DFT results

FeNb2S6 [Cm] (+0.8% uniaxial strain along [010]) was studied in DSH, where its calculated smallest direct gap equals 1.966 eV.
Within SevenNet-l3i5 (machine-learned potential), Ag12AuIn3 [P4/mmm] is found to have a lowest optical phonon at the zone centre (negative if imaginary) of 21.51 cm⁻¹.